Simulation summary

compound  space group  functional  remark  highest phonon wavenumber at q = 0 (without LO–TO splitting) [cm⁻¹]
rhombohedral molybdenum nitride Mo<sub>3</sub>N<sub>2</sub>  R-3c, no. 167  GGA-PBEsol  without LO-TO splitting  625
monoclinic CsClF<sub>2</sub>  C2/m, no. 12  GGA-PBEsol  without LO-TO splitting  456